formula; case; theory; remark; result
borophosphosilicate glass (Si28B6P4O75, B:P:Si = 3:2:14); reaction B-O + H2O → B-OH + H-O of one molecule with one B-O bond, one reaction site chosen for a low transition state: 1.36 Å bond, attacked B 3-fold coordinated by O, leaving O linked to 1 B and 1 Si at 160° from the bond; r²SCAN on r²SCAN+rVV10 geometries; "barely checked against measurements; the glass is a bond-switching model; probably about 0.2 eV too low, to judge by coupled cluster on molecules"; "energy of the activated complex relative to the free gas and the bare glass 0.46 eV; activation energy relative to the molecule's lowest-energy state next to the bond 0.83 eV"
Ru(11-21) surface vacancy (hcp phase); unreconstructed; RPBE; "the same calculation in r2SCAN missed its lab check on pure metals' adatoms; this ideal face wouldn't be stable in equilibrium; the path runs obliquely to this direction"; "barrier height for migration along the [1-10] direction 1.13 eV; E_m (⊥ [1-10]) 1.13 eV"
180° DW on (10-10) in wurtzite-type BeO; IDB* polarity boundary, zigzag orientation; HSE06 on r²SCAN+rVV10 geometries; not checked against measurements; "domain wall energy per unit area 207.4 mJ/m²; Peierls energy barrier for one-step translation of the whole domain wall 508.9 mJ/m²"
acetic acid adsorbed on chlorinated monoclinic HfO2(-111), with 2.3 terminal Cl and 6.9 bridging Cl per nm²; coverage 0.76 per nm², intact; RPBE-D3//r²SCAN+rVV10; not checked against measurements; adsorption energy, defined as E(adsorbate/surface) − E(surface) − E(free adsorbate) -0.26 eV
reaction MoHOF3* + H* → MoOF3* + H2* on the Mo(110) surface; -; RPBE//rev-vdW-DF2; only an estimate, as no saddle converged; activation energy relative to the separately adsorbed reactants 0.86 eV
amorphous InGaZnO4 (cooled at 270 K/ps); O atom (bonded to 2 In and 1 Ga at 1.78 to 2.11 Å), defect-free, quenched sample 7; LAK on r²SCAN geometries; "such values missed their lab check; a learned potential made the glass"; ¹⁷O quadrupole coupling constant (C_Q) 4.65 MHz
Si(100)-(2×1), with one H on each dimer atom; Mo(CO)6 adsorbed, 1.18 nm² cell; r²SCAN+rVV10; -; closest approach of the molecule's C to any surface H atom 2.84 Å
the gas-phase reaction Sb(NEtMe)3 → Sb(NEtMe)2 + NEtMe; -; ωB97M(2)//PBE0-D3(BJ); not checked against measurements; bond-breaking enthalpy at 298 K 239.1 kJ/mol
HfI4 adsorbed on the clean m-WO3(001) surface; molecular adsorption, coverage 0.92 nm⁻²; RPBE-D3//r²SCAN+rVV10; not checked against measurements; adsorption energy, defined as E(adsorbate/surface) − E(surface) − E(free adsorbate) -1.24 eV
a-Si3N4 with 4.3 NH2/nm² and 4.3 NH/nm²; "reaction [C4H6O2]H* + RuO4 → [C4H6O2]ORuO2(OH)* at a full inhibitor layer of butanoic acid (bound by nPrCOOH + NH2* → C4H7O2* + NH3; 4.3 per nm²), less one molecule per cell,, 1.16 nm² of surface per supercell"; optB88-vdW//r²SCAN+rVV10; "not checked against measurements; its edge-sharing tetrahedra may be unusually reactive; one patch of a glass that a learned potential made; the slab has a lower form"; "transition-state energy relative to the separated reactants 0.57 eV; activation energy from the adsorbed state 1.12 eV; reaction energy to the adsorbed products, relative to the separated reactants -0.86 eV"
amorphous Ga-Zn-O with Ga:Zn = 1:5; "O atom (bonded to 1 Ga and 2 Zn; 3.56 Å from the defect) at interstitial H (charge +1; as a hydroxyl; nearest metals Zn at 2.4 Å, Zn at 2.6 Å, Zn at 2.6 Å, Zn at 3.0 Å and Ga at 3.0 Å)"; HSE06 on r²SCAN geometries; "such values missed their lab check; a learned potential made the glass"; ¹⁷O quadrupole coupling constant (C_Q) 5.25 MHz
amorphous SiO2 with 4.1 OH per nm²; "reaction [C2F3O2]* + HfCl4 → Cl* + [C2F3O2]HfCl3 at a full inhibitor layer of CF3COOH (bound by CF3COOH + OH* → C2O2F3* + H2O; 3.4 per nm²), less one molecule per cell,, 1.45 nm² cell"; optB88-vdW//r²SCAN+rVV10; "not checked against measurements; one patch of a glass that a learned potential made; the slab has a lower form"; "transition-state energy relative to the separated reactants 0.28 eV; activation energy from the adsorbed state 1.18 eV; reaction energy to the adsorbed products, relative to the separated reactants -0.43 eV; overall reaction energy, separated reactants to separated products 0.37 eV"
CH3C(O)NC/Rh(111); -; rev-vdW-DF2; this method missed its lab check; formation energy relative to CH4(g), NH3(g), H2O(g) and H2(g) 3.27 eV
bare Cu(111); "reaction HfCl4 → HfCl3* + Cl* at a full inhibitor layer of butanethiol (bound by BuSH → C4H9S* + ½ H2; 6.1 per nm²), 1.48 nm² cell"; rev-vdW-DF2//r²SCAN+rVV10; "not checked against measurements; a higher saddle may lie on the way; an inhibitor lifts off the surface, over an unknown barrier; includes a rearrangement of the surface; the inhibitors move aside, over an unknown barrier"; "transition-state energy relative to the separated reactants 1.99 eV; activation energy from the adsorbed state 2.27 eV; ΔE_TS = E_TS(with inhibitor) − E_TS(without inhibitor), best site on each surface 2.63 eV"
bare TiN(100); "reaction MoCl5 → MoCl4* + Cl* at a full inhibitor layer of thiophene (bound by thiophene → C4H3S* + ½ H2; 3.9 per nm²), 1.78 nm² cell"; rev-vdW-DF2//r²SCAN+rVV10; not checked against measurements; reaction energy to the adsorbed products, relative to the separated reactants -1.40 eV
w-GaN:Y with Y at 33.3% of cation sites; (0001) film, -2% biaxial strain, one Ga32Y16N48 SQS; r²SCAN+rVV10; -; "average Bader charge of Ga 1.62 e; average Bader charge of Y 1.97 e; average Bader charge of N -1.73 e"
a free-standing (100) film of 6 cation layers cut from polar orthorhombic (Pca21) Hf0.5Zr0.5O2; polar axis c, Hf and Zr in alternate planes, at +3% biaxial strain, bare; one-shot HSE06 on r²SCAN+rVV10 orbitals and geometries; "not checked against measurements; it may have no barrier to the lower form; only metastable; the k-mesh can miss a band edge"; "ionization energy at the positive polar face 8.21 eV; ionization potential of the negatively polarized surface 7.73 eV; electron affinity (EA) on the face with positive polarisation charge 3.45 eV; electron affinity (EA) on the face with negative polarisation charge 2.97 eV; calculated bandgap (counting any surface states) 4.76 eV"
the gas-phase reaction [In(OH)3]2 → 2 In(OH)3; -; CCSD(T)//PBE0-D3(BJ); not checked against measurements; enthalpy of dissociation at 298 K 207.2 kJ/mol